First-principles data

Calculations on Nb4C3 (space group I4/mmm) (at the lattice parameters of W4C3) with DFT (r2SCAN) yield a mean nearest-neighbour distance of 2.092 angstrom and an average Nb-site bond length (first coordination sphere) of 2.139 angstrom.